Calculations on gaseous Se(SiH3)2 (name: bis(silyl)selenium) with r²SCAN-D4//ωB97X-D3(BJ) (remark: not checked against measurements) yield a first vertical ionization energy of 9.06 eV and an ionization energy (adiabatic) of 8.75 eV. Calculations on gaseous GeMe3(SiH3) (name: trimethyl(silyl)germane) with CCSD(T)//ωB97X-D3(BJ) (remark: not checked against measurements) yield a first vertical ionization energy of 9.51 eV and an ionization energy (adiabatic) of 8.57 eV. Calculations on gaseous PhOMe (name: anisole) with B2GP-PLYP-D3(BJ)//ωB97X-D3(BJ) yield a first vertical ionization energy of 8.38 eV and an ionization energy (adiabatic) of 8.15 eV. Calculations on gaseous CCl3O (name: trichloromethoxy radical) with CCSD(T)//ωB97X-D3(BJ) (remark: not checked against measurements) yield a first vertical ionization energy of 11.53 eV, an adiabatic ionisation energy (cation relaxes to weakly associated fragments) of 8.15 eV, an electron affinity at the fixed neutral geometry of 3.80 eV and a VDE of the anion of 5.60 eV. With CCSD(T)//ωB97X-D3(BJ), we obtain for gaseous SiF(OSiH3) (name: fluoro(siloxo)silicon) (remark: not checked against measurements) a first vertical ionization energy of 10.34 eV, an ionization energy (adiabatic) of 9.52 eV, an adiabatic EA of 0.21 eV and a VDE of the anion of 0.52 eV. Calculations on gaseous NiH(dmap) (name: (1-dimethylamino-2-propoxo)hydridonickel) with r²SCAN-D4//ωB97X-D3(BJ) (remark: not checked against measurements) yield a first vertical ionization energy of 7.82 eV, an ionization energy (adiabatic) of 7.42 eV, an electron affinity at the fixed neutral geometry of 0.52 eV, an adiabatic EA of 0.77 eV and a VDE of the anion of 0.99 eV. With r²SCAN-D4//ωB97X-D3(BJ), we obtain for gaseous GeH(vinyl) (name: hydrido(vinyl)germanium) (remark: not checked against measurements) a first vertical ionization energy of 8.64 eV, an adiabatic ionization energy (rearranged cation) of 7.21 eV, an electron affinity at the fixed neutral geometry of 1.11 eV, an adiabatic EA of 1.21 eV and a VDE of the anion of 1.22 eV. With ωB97M-V//ωB97X-D3(BJ), we obtain for gaseous SiF3(NHtBu) (name: (tert-butylamino)trifluorosilane) (remark: not checked against measurements) a first vertical ionization energy of 9.83 eV and an ionization energy (adiabatic) of 9.22 eV. Calculations on gaseous GaCl(OH2) (name: aquachlorogallium) with B2GP-PLYP-D3(BJ)//ωB97X-D3(BJ) (remark: not checked against measurements) yield a first vertical ionization energy of 9.31 eV, an ionization energy (adiabatic) of 8.57 eV, an EA_ad (anion is a loosely bound fragment complex) of 0.29 eV and a vertical electron detachment energy of the weakly bound anionic fragment complex of 0.73 eV. With PBE0-D3(BJ)//ωB97X-D3(BJ), we obtain for gaseous Au(PMe3) (name: (trimethylphosphine)gold) (remark: not checked against measurements) a first vertical ionization energy of 5.76 eV, an ionization energy (adiabatic) of 5.57 eV, an EA_ad (anion is a loosely bound fragment complex) of 1.07 eV and a vertical electron detachment energy of the weakly bound anionic fragment complex of 2.27 eV. With B2GP-PLYP-D3(BJ)//ωB97X-D3(BJ), we obtain for gaseous CHF2CF2CH2F (name: 1,1,2,2,3-pentafluoropropane) a first vertical ionization energy of 12.45 eV and an ionization energy (adiabatic) of 11.31 eV. With PBE0-D3(BJ)//ωB97X-D3(BJ), we obtain for gaseous NHBr (name: bromohydridonitrogen) (remark: not checked against measurements) a first vertical ionization energy of 10.46 eV, an electron affinity at the fixed neutral geometry of 1.11 eV, an EA_ad (anion is a loosely bound fragment complex) of 1.51 eV and a vertical electron detachment energy of the weakly bound anionic fragment complex of 3.78 eV. Calculations on gaseous As(vinyl)2 (name: divinylarsenic) with B2GP-PLYP-D3(BJ)//ωB97X-D3(BJ) (remark: not checked against measurements) yield a first vertical ionization energy of 7.29 eV, an ionization energy (adiabatic) of 7.26 eV, an electron affinity at the fixed neutral geometry of 1.18 eV, an adiabatic EA of 1.32 eV and a VDE of the anion of 1.33 eV. Calculations on gaseous InH2(NEt2) (name: (diethylamido)dihydridoindium) with B2GP-PLYP-D3(BJ)//ωB97X-D3(BJ) (remark: not checked against measurements) yield a first vertical ionization energy of 7.75 eV, an ionization energy (adiabatic) of 7.15 eV, an adiabatic EA of 0.39 eV and a VDE of the anion of 1.13 eV. Calculations on gaseous HfHF2 (name: difluorohydridohafnium) with r²SCAN-D4//ωB97X-D3(BJ) (remark: not checked against measurements) yield a first vertical ionization energy of 8.30 eV, an ionization energy (adiabatic) of 7.72 eV, an electron affinity at the fixed neutral geometry of 0.74 eV, an adiabatic EA of 0.73 eV and a VDE of the anion of 0.82 eV. Calculations on gaseous Ga(allyl)2 (name: bis(allyl)gallium) with r²SCAN-D4//ωB97X-D3(BJ) (remark: not checked against measurements) yield a first vertical ionization energy of 6.70 eV, an ionization energy (adiabatic) of 6.03 eV, an electron affinity at the fixed neutral geometry of 1.15 eV, an adiabatic EA of 1.58 eV and a VDE of the anion of 1.76 eV.